Task: estimate the r2SCAN+rVV10 result for WPtAu (space group I4mm) (on the lattice of WPtNi) (remark: doubtful).
Answer: c-axis Drude plasma frequency 5.560 eV

Q: What does DFT (r2SCAN) give for Al3 Co1 Ta2 (space group R-3m) (under 7.5 GPa) (remark: doubtful)?
A: The c-axis Drude plasma frequency is 3.711 eV.

Task: estimate the DFT (PBEsol) result for Al2 Cu1 Rh1 (space group P4/mmm).
Answer: c-axis Drude plasma frequency 5.282 eV, mean ρ_0 × λ over crystal directions 9.554 10⁻¹⁶ Ω m², product of resistivity and electron mean free path in the ab plane 8.323 10⁻¹⁶ Ω m², c-axis resistivity–mean free path product 13.57 10⁻¹⁶ Ω m², isotropic Poisson ratio (VRH) 0.339 and polycrystalline longitudinal sound velocity 6.025 km s⁻¹

Q: What does DFT (PBEsol) give for Cd1 Mo1 Ti2 (space group P4/mmm) (lattice parameters set to MgTi2Mo values) (remark: doubtful)?
A: The c-axis Drude plasma frequency is 4.087 eV.

Q: What does DFT (r2SCAN) give for Co1 O2 Pt1 (space group R-3m) (remark: doubtful: two programs disagree under PBEsol)?
A: The c-axis Drude plasma frequency is 0.121 eV and the c-axis resistivity–mean free path product is 35100 10⁻¹⁶ Ω m².

Q: What does DFT (PBEsol) give for Zr2ZnAl (space group I4/mmm) (remark: doubtful)?
A: The c-axis Drude plasma frequency is 3.193 eV.

Task: estimate the DFT (PBEsol) result for Ti3Zn2Ge (space group P4/mmm).
Answer: c-axis Drude plasma frequency 2.664 eV, mean ρ_0 × λ over crystal directions 9.743 10⁻¹⁶ Ω m², product of resistivity and electron mean free path in the ab plane 7.412 10⁻¹⁶ Ω m², c-axis resistivity–mean free path product 26.27 10⁻¹⁶ Ω m², isotropic Poisson ratio (VRH) 0.332 and polycrystalline longitudinal sound velocity 5.408 km s⁻¹

Task: estimate the DFT (r2SCAN) result for Pd1 Sr1 Zn2 (space group R3m) (remark: doubtful).
Answer: c-axis Drude plasma frequency 3.390 eV and c-axis resistivity–mean free path product 25.67 10⁻¹⁶ Ω m²

Task: estimate the DFT (r2SCAN) result for Ag1 Si1 Zr2 (space group P4/mmm) (lattice parameters set to Zr2AgAl values) (remark: doubtful).
Answer: c-axis Drude plasma frequency 2.780 eV

Q: What does DFT (r2SCAN) give for NbTiZnIn (space group P4mm) (on the lattice of HfTiZnIn) (remark: doubtful)?
A: The c-axis Drude plasma frequency is 1.641 eV.

Q: What does DFT (PBEsol) give for Pt1 Ru1 W1 (space group P4/nmm) (lattice parameters set to WPtCu values) (remark: doubtful)?
A: The c-axis Drude plasma frequency is 2.718 eV.

Q: What does TM give for B1 Ga1 N1 Sb1 (space group P3m1) ((0001) in-plane biaxial strain of +3.6%) (remark: doubtful)?
A: The c-axis Drude plasma frequency is 1.738 eV and the c-axis resistivity–mean free path product is 88.78 10⁻¹⁶ Ω m².

Q: What does DFT (r2SCAN) give for Cu1 Hf1 Sc1 (space group P4/nmm) (remark: doubtful)?
A: The c-axis Drude plasma frequency is 2.924 eV.

Q: What does DFT (r2SCAN) give for Cu5 W1 (space group P-62m) (lattice parameters set to WRu5 values) (remark: doubtful)?
A: The c-axis Drude plasma frequency is 2.906 eV.

Q: What does DFT (PBEsol) give for Mo2 Rh1 Ti2 (space group I4/mmm) (remark: doubtful)?
A: The c-axis Drude plasma frequency is 2.496 eV and the c-axis resistivity–mean free path product is 48.48 10⁻¹⁶ Ω m².

Task: estimate the DFT (PBEsol) result for In2 Ni1 Sc3 (space group P4/mmm).
Answer: c-axis Drude plasma frequency 3.820 eV, mean ρ_0 × λ over crystal directions 14.31 10⁻¹⁶ Ω m², product of resistivity and electron mean free path in the ab plane 13.68 10⁻¹⁶ Ω m², c-axis resistivity–mean free path product 15.77 10⁻¹⁶ Ω m², isotropic Poisson ratio (VRH) 0.278 and polycrystalline longitudinal sound velocity 4.906 km s⁻¹

Q: What does DFT (r2SCAN) give for Cu2 Mg1 Ti1 (space group P4/mmm)?
A: The c-axis Drude plasma frequency is 4.817 eV, the mean ρ_0 × λ over crystal directions is 11.99 10⁻¹⁶ Ω m², the product of resistivity and electron mean free path in the ab plane is 11.94 10⁻¹⁶ Ω m² and the c-axis resistivity–mean free path product is 12.09 10⁻¹⁶ Ω m².

Task: estimate the DFT (PBEsol) result for Ba2NiCuAs2 (space group P-6m2) (remark: doubtful).
Answer: c-axis Drude plasma frequency 0.377 eV

Task: estimate the DFT (PBEsol) result for Cu1 Pt1 Ti1 Zn1 (space group I-4m2).
Answer: c-axis Drude plasma frequency 3.924 eV, product of resistivity and electron mean free path in the ab plane 10.84 10⁻¹⁶ Ω m² and c-axis resistivity–mean free path product 10.76 10⁻¹⁶ Ω m²

Task: estimate the DFT (PBEsol) result for Ba1 Ga2 La1 Pd2 (space group P-3m1) (remark: doubtful).
Answer: c-axis Drude plasma frequency 2.554 eV

Task: estimate the DFT (PBEsol) result for Au3 Nb1 W2 (space group P4/mmm) (lattice parameters set to NbW2Ir3 values) (remark: doubtful).
Answer: c-axis Drude plasma frequency 5.183 eV and c-axis resistivity–mean free path product 13.20 10⁻¹⁶ Ω m²

Task: estimate the DFT (PBEsol) result for Ba1 Ga2 Pd2 Sc1 (space group P-3m1) (remark: doubtful).
Answer: c-axis Drude plasma frequency 2.850 eV

Task: estimate the DFT (r2SCAN) result for Ga3 Lu1 Zn1 (space group I4mm) (lattice parameters set to LaZnGa3 values) (remark: doubtful).
Answer: c-axis Drude plasma frequency 3.743 eV

Task: estimate the DFT (PBEsol) result for Ba1 Ga1 Rh2 (space group R-3m) (remark: doubtful).
Answer: c-axis Drude plasma frequency 1.812 eV

Q: What does DFT (PBEsol) give for Ba1 Ca1 Mo2 N2 (space group P-4m2) (remark: doubtful: two programs disagree under PBEsol)?
A: The c-axis Drude plasma frequency is 2.295 eV and the c-axis resistivity–mean free path product is 55.78 10⁻¹⁶ Ω m².

Q: What does DFT (r2SCAN) give for Mg1 Ni2 P2 Y1 (space group P-3m1) (remark: doubtful: two programs disagree under PBEsol)?
A: The c-axis Drude plasma frequency is 1.681 eV and the c-axis resistivity–mean free path product is 68.62 10⁻¹⁶ Ω m².

Task: estimate the DFT (PBEsol) result for S1 Te1 Y2 (space group R-3m) (remark: doubtful).
Answer: c-axis Drude plasma frequency 1.356 eV and c-axis resistivity–mean free path product 92.57 10⁻¹⁶ Ω m²

Q: What does DFT (r2SCAN) give for Al1 Au2 Sr1 (space group R-3m) (remark: doubtful)?
A: The c-axis Drude plasma frequency is 2.492 eV and the c-axis resistivity–mean free path product is 57.89 10⁻¹⁶ Ω m².

Task: estimate the DFT (r2SCAN) result for Ba1 Cu1 Zn1 (space group P-6m2) (lattice parameters set to BaAuCu values) (remark: doubtful).
Answer: c-axis Drude plasma frequency 4.248 eV

Q: What does DFT (PBEsol) give for Au1 Ge3 Sr1 (space group I4mm) (lattice parameters set to SrAuSn3 values) (remark: doubtful)?
A: The c-axis Drude plasma frequency is 1.950 eV.

Task: estimate the DFT (PBEsol) result for Zn1 Zr1 (space group P4/nmm) (remark: doubtful).
Answer: c-axis Drude plasma frequency 3.559 eV

Task: estimate the DFT (PBEsol) result for Al1 Au3 Zr2 (space group P4/mmm) (lattice parameters set to MgZr2Au3 values) (remark: doubtful).
Answer: c-axis Drude plasma frequency 4.871 eV